DFT results

Within rev-vdW-DF2//r2SCAN+rVV10, the reaction N-H* + HfCp(NMe2)3 → N-Hf(C5H5)(NMe2)2* + HNMe2 (HfCp(NMe2)3 = (cyclopentadienyl)tris(dimethylamido)hafnium) at a full inhibitor layer of hexafluoroacetylacetone (enol) (bound by Hhfac + NH2* → C5HO2F6* + NH3; 1.7 per nm²), less one molecule per cell, on amorphous Si3N4 with 4.3×10¹⁴ cm⁻² NH2 and 4.3×10¹⁴ cm⁻² NH (1.16 nm² surface unit cell) (remark: not checked against measurements; its edge-sharing tetrahedra may be unusually reactive; one patch of a glass that a learned potential made; the slab has a lower form) is found to have a transition-state energy (relative to the separated reactants) of -0.25 eV, an activation barrier (from the adsorbed state) of 0.72 eV, a shift of the transition-state energy by the inhibitor (inhibited less uninhibited surface, each at its best site) of 0.06 eV, a reaction energy (from the separated reactants to the adsorbed products) of -0.76 eV and a reaction energy (from the separated reactants to the separated products) of -0.50 eV.
The reaction [C2H3O2]* + Ru(chd)(CO)3 → [C2H3O2]Ru(chd)(CO)2* + CO (Ru(chd)(CO)3 = tricarbonyl(1,3-cyclohexadiene)ruthenium) at a full inhibitor layer of acetic acid (bound by AcOH + OH* → C2H3O2* + H2O; 0.7 per nm²) on methylated amorphous SiO2 with 2.8 Si-CH3/nm² and 1.4 OH/nm² (model of SiOCH) (1.45 nm² surface unit cell) was studied in r2SCAN+rVV10 (remark: not checked against measurements; an unconfirmed saddle; one patch of a glass that a learned potential made; the slab may have a lower form), where its transition-state energy (relative to the separated reactants) equals 1.37 eV and its activation barrier (from the adsorbed state) equals 1.95 eV.
Within HSE06-D3(BJ)//r2SCAN+rVV10, the reaction butanal → butanal* (bound by its C and its O) on amorphous Al2O3 with 7.2 OH per nm² (1.11 nm² cell) (remark: r2SCAN+rVV10 missed its lab check on barriers; one patch of a glass that a learned potential made; the slab has a lower form) is found to have a transition-state energy (relative to the separated reactants) of -0.59 eV.
The reaction Hf(NEtMe)4 → C12H31HfN4* + H* (by C-H scission; Hf(NEtMe)4 = tetrakis(ethylmethylamido)hafnium) at a full inhibitor layer of butylphosphonic acid (bound by BuPO3H2 → PC4H10O3* + ½ H2; 5.7 per nm²) on bare Ru(0001) surface (1.57 nm² surface unit cell) was studied in rev-vdW-DF2//r2SCAN+rVV10 (remark: not checked against measurements; a structure isn't fully relaxed; a surface atom is drawn up, over an unknown barrier; from a constrained structure, not a true saddle; its electronic state is in doubt; the inhibitors move aside, over an unknown barrier; the reference layer relaxed to a lower form), where its transition-state energy (relative to the separated reactants) equals 8.48 eV, its activation barrier (from the adsorbed state) equals 9.07 eV and its shift of the transition-state energy by the inhibitor (inhibited less uninhibited surface, each at its best site) equals 11.19 eV.
The reaction [C2H3O2]* + HfCp2Cl2 → Cl* + [C2H3O2]Hf(C5H5)2Cl* (HfCp2Cl2 = dichlorobis(cyclopentadienyl)hafnium) at a full inhibitor layer of acetic acid (bound by AcOH + OH* → C2H3O2* + H2O; 6.7 per nm²), less one molecule per cell, on amorphous HfO2 with 6.7 OH per nm² (1.19 nm² cell) was studied in HSE06-D3(BJ)//r2SCAN+rVV10 (remark: not checked against measurements; an unconfirmed saddle; one patch of a glass that a learned potential made), where its transition-state energy (relative to the separated reactants) equals 0.58 eV and its activation barrier (from the adsorbed state) equals 1.40 eV.
The reaction Mo(CO)6 → Mo(CO)5* + CO* at a full inhibitor layer of pyridine (bound by pyridine → C5H4N* + ½ H2; 4.7 per nm²), less one molecule per cell, on bare W(110) surface (1.48 nm² surface unit cell) was studied in r2SCAN+rVV10 (remark: not checked against measurements; from a constrained structure, not a true saddle; other bonds change too; the inhibitors move aside, over an unknown barrier; the top may be a constrained point on the way into the layer), where its transition-state energy (relative to the separated reactants) equals -0.52 eV and its shift of the transition-state energy by the inhibitor (inhibited less uninhibited surface, each at its best site) equals 5.09 eV.